formula  symmetry  system  theory  remark  result
cubic ReO3  -  +2% uniaxial deformation along [001], cell otherwise fixed  DFT-LDA  doubtful  density of states N(E) averaged over approximately EF ± 0.2 eV 0.211 states/eV per atom
TiMoN2  P4/mmm  -  GGA-PBE  -  density of states N(E) averaged over approximately EF ± 0.2 eV 0.600 states/eV per atom; ⟨vF⟩ 5.236 10⁵ m/s
CaHfAs2  R-3m  +1% biaxial (0001) strain at constant perpendicular cell length  GGA-PBEsol  -  density of states N(E) averaged over approximately EF ± 0.2 eV 0.159 states/eV per atom; ⟨vF⟩ 6.154 10⁵ m/s; strain energy Es 2.355 meV/atom; average in-plane stress (σxx + σyy)/2 (tensile > 0) 1.762 GPa
PbGe7  P3m1  +3.6% uniaxial strain along [1-100], other dimensions held  GGA-PBEsol  -  density of states N(E) averaged over approximately EF ± 0.2 eV 0.151 states/eV per atom
MgLi  Pm-3m  constrained to the MgAu lattice  DFT-LDA  -  density of states N(E) averaged over approximately EF ± 0.2 eV 0.381 states/eV per atom; ⟨vF⟩ 9.031 10⁵ m/s
ordered Hf0.4Ti0.6N  R-3m  -  WC  -  density of states N(E) averaged over approximately EF ± 0.2 eV 0.378 states/eV per atom
Co3Cu2  Immm  -0.8% uniaxial strain parallel to [100]  DFT-LDA  -  density of states N(E) averaged over approximately EF ± 0.2 eV 1.075 states/eV per atom; DOS spin polarization near EF -64.99 %; maximum spin magnetic moment on a single atom 1.454 Bohr magnetons; strain energy Es 0.615 meV/atom; uniaxial stress σ (positive in tension) -2.070 GPa
La2ScTiO6  P4/mmm  at 1.5 GPa  GGA-PBE  -  density of states N(E) averaged over approximately EF ± 0.2 eV 0.484 states/eV per atom; DOS spin polarization near EF 18.18 %
AlIn2GaSe6  R3  -  GGA-PBEsol  doubtful  density of states N(E) averaged over approximately EF ± 0.2 eV 0.014 states/eV per atom
WSnSeTe3  P3m1  constrained to the WReSeTe3 lattice  vdW-DF  -  density of states N(E) averaged over approximately EF ± 0.2 eV 0.401 states/eV per atom
Co2Ni3Cu2  R3m  (0001) biaxial strain, ε = -1%  AM05  -  density of states N(E) averaged over approximately EF ± 0.2 eV 1.035 states/eV per atom; DOS spin polarization near EF -65.41 %; maximum spin magnetic moment on a single atom 1.707 Bohr magnetons
MoNiSi  F-43m  -  GGA-PBEsol  -  density of states N(E) averaged over approximately EF ± 0.2 eV 1.113 states/eV per atom; ⟨vF⟩ 2.089 10⁵ m/s; DOS spin polarization near EF 18.09 %; maximum spin magnetic moment on a single atom 0.910 Bohr magnetons; isotropically averaged Drude plasma energy 3.492 eV; mean ρ0 × λ over crystal directions 10.51 10⁻¹⁶ Ω m²
LaGa3Te4  I422  -  r²SCAN  -  density of states N(E) averaged over approximately EF ± 0.2 eV 0.361 states/eV per atom
Mo2Ir2NiSi4  P3m1  constrained to the Mo2Co2NiSi4 lattice  GGA-PBE  -  density of states N(E) averaged over approximately EF ± 0.2 eV 0.450 states/eV per atom
GeSi3C3Sn  P3m1  -  r²SCAN  -  density of states N(E) averaged over approximately EF ± 0.2 eV 0.125 states/eV per atom
W2CO  P-6m2  under an applied pressure of 15 GPa  GGA-PBEsol  -  density of states N(E) averaged over approximately EF ± 0.2 eV 0.478 states/eV per atom; ⟨vF⟩ 5.812 10⁵ m/s